DFT results

Calculations on $\mathrm{Ag_{Ru}}$ in tetragonal YbRu$_{2}$Ge$_{2}$ [I4/mmm] (sublattice concentration 1/10) with GGA-PBEsol (remark: doubtful) yield a density of states within about 0.4 eV of the Fermi level of 3.022 states/eV per atom.
Calculations on a neutral O interstitial in In2GaN3 [Cc] (36-atom cell) with HSE yield a calculated widest gap near the Fermi level of 1.392 eV and a calculated gap between filled and empty levels of 1.392 eV.